Computed values

Q: What does r²SCAN+rVV10 give for a 3-atom Sn cluster on α-cristobalite SiO2(101) with 4.9 F per nm² (lowest heaped or upright form)?
A: The closest Sn···Sn contact within the cluster is 2.75 Å, the nearest-neighbor distance to a surface O atom is 3.54 Å, the overall charge state of the cluster from Bader charge analysis is 0.09 e, the μ_spin(cluster), Hirshfeld is 0.1 μ_B and the cluster/support interaction energy with the isolated cluster kept at its adsorbed geometry (positive for attraction) is 0.34 eV.

Q: What does r2SCAN meta-GGA give for a Ga atom (bonded to 4 O; to 6 O without the defect; 3.73 Å from the defect) at an O vacancy (charge +2; the missing O was bonded to 4 In; nearest metals In at 2.1 Å, In at 2.2 Å, In at 2.6 Å, In at 2.9 Å and In at 3.5 Å) in amorphous oxide with a metal composition of In:Ga:Zn = 2:1:1 (remark: not checked against measurements; a learned potential made the glass; without the cell's charged background, about 0.2 eV higher per unit of positive charge; with the core hole its sign may differ)?
A: The Ga 1s binding energy shift without final-state effects, relative to the Ga average in the defect-free film is -0.01 eV and the initial-state Ga 1s core-level shift (CLS) from the same atom's binding energy in the pristine structure is 0.12 eV.

Task: estimate the r²SCAN+rVV10 result for La-doped zinc-blende AlN (8.33% of cations replaced) (σ = 0, single SQS configuration, Al44La4N48) (remark: not checked against measurements).
Answer: cell parameter a 4.462 Å

Task: estimate the harmonic transition-state theory on optB88-vdW//rev-vdW-DF2 result for the reaction CH3CH2CH2CH3* → CH3CH2CH2CH2* + H* on Si-terminated C49-TiSi2(021) (axes a < c < b) (remark: the same calculation in rev-vdW-DF2 missed its lab check on barriers).
Answer: log₁₀ of the forward rate constant kf (s⁻¹) at 200 °C -4.9, log₁₀ of the forward rate constant kf (s⁻¹) at 300 °C -2.1, log₁₀ of the forward rate constant kf (s⁻¹) at 400 °C -0.1, log10 of the reverse rate coefficient in s⁻¹ per surface site at 300 °C, for unit coverages of the reacting species -4.9 and log10 of the reaction probability per incident gas molecule at 300 °C -13.9

Task: estimate the r2SCAN meta-GGA result for wurtzite AlN with In on 25% of the cation sites (stress-free, one quasi-random Al36In12N48 cell) (remark: the same calculation in HSE06 missed its lab check).
Answer: calculated band-gap energy (counting any defect levels) 2.93 eV

Task: estimate the ωB97M-V//ωB97X-D3(BJ) result for the gas-phase dissociation Nb(O)Me2 → NbMe2 + O (remark: not checked against measurements).
Answer: D_0 7.66 eV

Q: What does r²SCAN+rVV10 give for interfacial S in the Ir(111)/two-layer graphene coincidence supercell (most stable site, one solute atom per 0.83 nm², matched at 13:16 surface cells, rotated by 13.9°, graphene strained by -0.5% and -0.5%) (remark: an idealized interface, with no sites tried inside the graphene)?
A: The r_min(S–Ir) measured from the solute is 2.21 Å, the r_min(S–C) measured from the solute is 2.77 Å, the Bader charge of the S solute is -0.20 e and the Voronoi volume of the S solute is 15.9 Å3.

Task: estimate the HSE06 (relaxed in HSE06) result for interstitial H in amorphous In-Ga oxide (In:Ga = 1:2) (180-atom sample no. 5) (remark: a learned potential made the glass; the activation energy is too high, to judge by measurements).
Answer: percolation barrier for migration, referenced to the deepest site, charge +1 1.38 eV

Q: What does optB88-vdW//rev-vdW-DF2 give for Rh(PF3) adsorbed on Rh(111) (remark: the same calculation in rev-vdW-DF2 missed its lab check; some starts fell apart, so it may be short-lived)?
A: The formation energy ΔEf with respect to solid rhodium and gaseous HF, PH3 and H2 is -1.81 eV.

Q: What does r²SCAN+rVV10 give for Sc-doped, O-deficient Pca2_1 Hf0.5Zr0.5O2 with Sc on 6.25% of cation sites and O vacancies on 1.56% (charge-compensating) plus 3.12% (uncompensated) of the O sites (cell relaxed to zero stress, single Hf15Zr15Sc2O61 SQS, all units switched together through Pbcm, oxygen penetrating the cation planes) (remark: this method missed its lab check; real films switch at far lower fields)?
A: The intrinsic Ec from the steepest slope of the path (forward) is 15.4 MV/cm and the intrinsic coercive field for backward switching, from the steepest slope of the energy path is 14.6 MV/cm.

Task: estimate the ωB97M-V//ωB97X-D3(BJ) result for gaseous SiHBrI (name: bromoiodosilyl radical).
Answer: adiabatic ionization energy 7.44 eV

Q: What does transition-state theory on ωB97M(2)//PBE0-D3(BJ) with Lindemann falloff give for the gas-phase reaction AlH2(EtCp) → AlH + cyclo[C(CH2CH3)CHCH2CHCH] (remark: the same calculation in ωB97M-V missed its lab check on main-group rates; a bond opens before this saddle, over an unknown barrier)?
A: The decadic logarithm of the maximum rate coefficient in s⁻¹ at 300 °C in 100 Pa of N2 is -5.8.

Task: estimate the scalar-relativistic LDA result for a free pair of neutral silver and indium atoms (spin treatment: unrestricted, state: lowest found) (remark: unlike r2SCAN's).
Answer: number of unpaired electrons (nα − nβ) at r = 0.6 Å 2 and number of unpaired electrons (nα − nβ) at r = 1.5 Å 0.00

Q: What does PBEsol ΔSCF on HSE06 geometries give for an O atom (bonded to 3 Al at 1.76 to 1.90 Å; 4.1 Å from the defect's centre; 2.8 Å into the amorphous Al2O3 from the interface) at an O vacancy (charge 0; 5.8 Å into the amorphous Al2O3 from the interface) in a stack of Al2O3 on cation-terminated In0.5Ga0.5As(001) (remark: atoms' shifts narrowly missed their lab check; one small model of the interface; the alloy is an ordered stand-in)?
A: The core-level shift (CLS) of O 1s from its mean binding energy inside the pristine (defect-free) amorphous Al2O3 is -0.57 eV, the O 1s binding energy shift due to initial-state effects, relative to the line averaged over the interior of the amorphous Al2O3 before the defect is introduced is -0.34 eV and the core-hole relaxation contribution to the O 1s chemical shift vs. the defect-free a-Al2O3 interior average is -0.23 eV.

Q: What does r²SCAN-D4//ωB97X-D3(BJ) give for the gas-phase dissociative electron attachment e⁻ + Si(CH2Ph)(OMe)3 → Si(OMe)3⁻ + CH2Ph (remark: not checked against measurements)?
A: The Eth (thermochemical, 0 K) is 2.03 eV.

Q: What does r²SCAN ΔSCF on r²SCAN+rVV10 geometries give for a Cl atom (in Cl3Si; bonded to Si, and to Al of the surface) of reacted SiCl4 (split into Cl3Si (on Al and Ni) and Cl (on Al and Ni)) on bare NiAl(110) (coverage 1.08 per nm²) (remark: its lab check passed, but had no case like this; other products may be lower)?
A: The binding energy of the Cl 2p3/2 photoemission line (zero at the Fermi level, calibrated using one measured line) is 199.20 eV.

Task: estimate the HSE06 on r²SCAN geometries result for an O atom (bonded to 2 In, 1 Ga and 1 Zn; 3.86 Å from the defect) at an O vacancy (charge +2; the missing O was bonded to 1 In and 2 Ga; nearest metals Ga at 2.0 Å, In at 2.4 Å, Ga at 2.6 Å, Zn at 2.6 Å and In at 3.2 Å) in amorphous In-Ga-Zn oxide (In:Ga:Zn = 1:2:1) (remark: such values missed their lab check; a learned potential made the glass; includes a lasting rearrangement of the glass).
Answer: nuclear quadrupole coupling constant C_Q of ¹⁷O -1.70 MHz

Task: estimate the r²SCAN+rVV10 result for tetragonal (P42/nmc) HfO2 with Sc on 6.25% of the cation sites and F on 3.12% of the anion sites (stress-free, one quasi-random Hf30Sc2O62F2 cell).
Answer: average Z*_Born(Sc) 3.92 e, average Z*_Born(Hf) 5.23 e, average Z*_Born(O) -2.61 e and average Z*_Born(F) -1.57 e

Q: What does harmonic transition-state theory on rev-vdW-DF2 give for the F-transfer step from adsorbed SiF4 to the Ir(111) surface, SiF4* → SiF3* + F* (remark: this method missed its lab check on barriers)?
A: The log₁₀ of the forward rate constant kf (s⁻¹) at 200 °C is 1.5, the log₁₀ of the forward rate constant kf (s⁻¹) at 300 °C is 3.3, the log₁₀ of the forward rate constant kf (s⁻¹) at 400 °C is 4.6, the log10 of the reverse rate coefficient in s⁻¹ per surface site at 300 °C, for unit coverages of the reacting species is 7.8 and the log10 of the reaction probability per incident gas molecule at 300 °C is -9.9.

Task: estimate the ωB97M-V//ωB97X-D3(BJ) result for the gas-phase dissociation PHBr2⁺ → PBr2 + H⁺ (remark: not checked against measurements).
Answer: energy of dissociation at 0 K 7.12 eV

Task: estimate the r²SCAN+rVV10 result for the P21/c monoclinic phase of ZrO2 with Si dopants occupying 6.25% of cation sites (Zr30Si2O64 SQS supercell, one configuration, matched to the polar phase's (001) plane at -2% biaxial strain, own lowest-energy orientation) (remark: the monoclinic phase is strongly distorted).
Answer: effective coordination number of Si 4.0, average length of bonds to Si 1.661 Å, effective coordination number of Zr 6.4, average length of bonds to Zr 2.121 Å, effective coordination number of O 3.0 and average length of bonds to O 2.067 Å

Task: estimate the HSE06 ΔSCF on r²SCAN geometries result for a Ga atom (neighbours O at 1.84, 1.89, 1.97 and 2.15 Å; H at 1.65 Å; nearest metal In at 3.03 Å; 1.65 Å from the defect) at an O vacancy holding one H (charge -1; as H on metal; the missing O was bonded to 1 In, 1 Ga and 1 Zn; nearest metals Ga at 1.7 Å, Zn at 1.9 Å, Zn at 2.9 Å, In at 3.2 Å and In at 3.6 Å) in amorphous InGaZnO4 of low density (5.24 g/cm³) (remark: not checked against measurements; a learned potential made the glass; it may ionize in a larger cell; metals trap two of the electrons, and in HSE06 such forms are almost never as stable as charge +1; without the cell's charged background, about 0.2 eV higher per unit of positive charge).
Answer: XPS chemical shift ΔEb of the Ga 2p level relative to its mean in the defect-free film -0.17 eV

Q: What does HSE06 on r²SCAN geometries give for an In atom (neighbours O at 2.09, 2.09, 2.13, 2.20, 2.37 and 2.38 Å; nearest metal Ga at 3.25 Å; 2.84 Å from the defect) at interstitial H (charge 0; as H on metal; nearest metals In at 2.1 Å, Ga at 2.7 Å, In at 2.8 Å, In at 3.2 Å and Ga at 3.2 Å) in amorphous In-Ga mixed oxide with a molar In-to-Ga ratio of 2:1 (remark: a learned potential made the glass; the structure isn't a minimum in HSE06; this form is never the stable one in HSE06)?
A: The site-projected s spin magnetisation (PAW sphere) is -0.002 electrons, the on-site p spin magnetisation within the PAW radius is 0.000 electrons and the d-orbital spin population in the atom's PAW sphere is 0.002 electrons.

Task: estimate the DFT-LDA result for wurtzite GaN with B on 4.17% of the cation sites ((0001) film at 0% biaxial strain, one quasi-random Ga46B2N48 cell) (remark: not checked against measurements).
Answer: κ⊥ (static, perpendicular to c, fixed strain) 9.79 and low-frequency dielectric constant for E ∥ c, clamped cell 10.76

Q: What does r²SCAN+rVV10 on rescaled PBEsol geometries give for the [1-11]-oriented step edge on the (110) face of MoSi2 (C11b structure, unreconstructed, one layer high, from the vicinal (4 3 -1) surface with terraces 13.7 Å wide, second lowest-energy edge termination in PBEsol at midway chemical potentials, whose least coordinated atom is Si with 5 neighbours, with 1 more Si atom per period than the crystal and its terraces would have) (remark: this method missed its lab check)?
A: The step formation energy per period at chemical potentials midway between the elemental limits is 859 meV, the formation energy per unit length of step edge (chemical potentials centered between the pure-element bounds) is 190.4 meV/Å, the molybdenum-rich step-edge formation energy per repeat (μ_Mo at its pure-element value) is 1227 meV and the silicon-rich step-edge formation energy per repeat (μ_Si at its pure-element value) is 492 meV.

Q: What does ωB97X-D3(BJ) give for gaseous Ir(EtCp)2⁺ (singlet, cation of: bis(ethylcyclopentadienyl)iridium)?
A: The shortest center-to-ligand Ir-C distance is 2.172 Å, the maximum centre-to-ligand Ir–C distance is 2.190 Å and the EtCp-Ir-EtCp angle is 180 degrees.

Task: estimate the r2SCAN meta-GGA result for an O atom (bonded to 1 In, 1 Ga and 2 Zn; 2.86 Å from the defect) at interstitial H (charge -1; as H on metal; nearest metals In at 2.0 Å, In at 2.0 Å, In at 2.3 Å, Zn at 3.0 Å and Zn at 3.0 Å) in amorphous oxide with a metal composition of In:Ga:Zn = 4:2:3 (remark: not checked against measurements; a learned potential made the glass; usually not the lowest form at this charge; includes a lasting rearrangement of the glass; without the cell's charged background, about 0.2 eV higher per unit of positive charge; with the core hole its sign may differ).
Answer: O 1s binding energy shift without final-state effects, relative to the O average in the defect-free film 0.22 eV and initial-state O 1s core-level shift (CLS) from the same atom's binding energy in the pristine structure 0.16 eV

Q: What does r²SCAN ΔSCF give for an O atom (bonded to 3 Al at 1.72 to 1.82 Å; 2.4 Å from the defect's centre; 3.5 Å into the amorphous Al2O3 from the electrode's outer plane) at an O vacancy (3.9 Å into the amorphous Al2O3 from the electrode's outer plane) in a stack of amorphous Al2O3 capacitor with Mo(110) electrodes and 6.2 excess O atoms per nm² (remark: atoms' shifts narrowly missed their lab check; one small model of the interface; the stack has a lower, rebuilt form; includes a wider rearrangement of the stack; the oxide's binding energies are probably too high)?
A: The oxygen 1s photoelectron binding energy Eb below the Fermi level, calibrated to one experimental reference line is 532.70 eV.

Task: estimate the r2SCAN meta-GGA result for an Al dopant on a Hf site (Al_Hf) in monoclinic HfO2 (total spin moment of 1 μB in the 0 charge state and 0 μB in the -1 charge state) (remark: the same atoms are lower as another defect; the host also self-traps holes; such energies were too low in their lab check).
Answer: vertical valence-band-to-defect transition energy, initial charge 0 1.16 eV

Q: What does a collision-limit estimate on PBE0-D3(BJ) give for the gas-phase reaction Sn(NH2)(NMe2)3 → Sn(NH2)(NMe2)2 + NMe2 (remark: not checked against measurements)?
A: The log10 k∞ (s⁻¹), upper bound, 200 °C is -3.4, the log10 k∞ (s⁻¹), upper bound, 300 °C is 0.7 and the log10 k∞ (s⁻¹), upper bound, 400 °C is 3.6.

Task: estimate the r²SCAN+rVV10 in VASP result for Hf(MeCp)2Me(OMe) adsorbed on Si0.5Ge0.5(100)-(2×1), with one H on each dimer atom (coverage 0.41 per nm², intact) (remark: not checked against measurements; one random arrangement of the alloy).
Answer: Ead (negative values indicate attraction to the surface) -0.67 eV

Q: What does transition-state theory on optB88-vdW//r²SCAN+rVV10 give for tetrakis(dimethylamido)hafnium adsorbed on a full inhibitor layer of aniline (bound by aniline + OH* → C6H6N* + H2O; 3.8 per nm²), less one molecule per cell, on disordered RuO2/Ru(0001) with 3.8 OH nm⁻², a stand-in for ruthenium's native oxide (1.57 nm² surface unit cell) (remark: not checked against measurements; its electronic state is in doubt; one patch of a glass that a learned potential made; with estimated vibrations)?
A: The Arrhenius activation energy of molecular desorption at 250 °C is 1.17 eV, the log10 of the rate constant for non-dissociative desorption in s⁻¹ at 150 °C is 5.2, the log10 of the rate constant for non-dissociative desorption in s⁻¹ at 250 °C is 7.9 and the log10 of the rate constant for non-dissociative desorption in s⁻¹ at 350 °C is 9.6.